Calculated properties

| compound | symmetry | functional | result |
|---|---|---|---|
| Cd | I4/mmm, #139 | revPBE | C$_{44}$ 25.04 GPa |
| IrFe | R-3m | DFT (PBE) | DOS near E$_F$ (about ±0.4 eV) 0.924 states/eV per atom; highest spin moment of any atom 2.360 μ_B |